CoPdNi4 (No. 156), +2.4% uniaxial strain parallel to [11-20] / DFT (LDA) / magnetization M 0.7 μB/atom
FeRh4Ge3 (No. 123), at the lattice parameters of FeCo4Ge3 / DFT (PBEsol) / magnetization M 0.4 μB/atom
TaCo (No. 221), at the lattice parameters of VCo / HSEsol / magnetization M 0.9 μB/atom
Sr2TiGaN (No. 123) / DFT (PBEsol) / magnetization M 0.2 μB/atom
MnC2N2S2 (P-1) / MN15 / magnetization M 0.0 μB/atom
SrEuCu2As2 (No. 164), at the lattice parameters of SrCaCu2As2 / DFT (r2SCAN) / magnetization M 1.2 μB/atom
Mg2ZnCu2O5 (No. 44) / TM (remark: doubtful: the cell isn't fully relaxed) / magnetization M 0.2 μB/atom
Ta2VMnCo2 (No. 12) / r²SCAN+rVV10 (remark: doubtful) / magnetization M 0.5 μB/atom